Calculated properties

## amorphous InGaZnO4 of low density (4.75 g/cm³), Zn atom (bonded to 4 O; 3.49 Å from the defect) at interstitial H (charge +1; as a hydroxyl; nearest metals Ga at 2.5 Å, In at 2.8 Å, In at 2.9 Å, In at 3.0 Å and In at 3.0 Å)
r2SCAN results
remark: not checked against measurements; a learned potential made the glass; includes a lasting rearrangement of the glass; without the cell's charged background, about 0.2 eV higher per unit of positive charge; with the core hole its sign may differ
initial-state Zn 1s binding-energy shift (relative to its element's mean in the defect-free film): -0.23 eV
initial-state Zn 1s binding-energy shift (relative to the same atom without the defect): 0.05 eV